DFT results

Compound & Case & Method & Remark & Shortest nonbonded H···O distance between adsorbate H and surface O [angstrom] \\
\hline
Mo(C$_6$H$_6$)$_2$ adsorbate on non-crystalline SiO$_2$ with an areal density of 4.1 Si-CH$_3$ groups per nm² & molecularly adsorbed at 0.69 per nm² & r²SCAN+rVV10 & one small patch, and a learned potential made the glass & 2.57 \\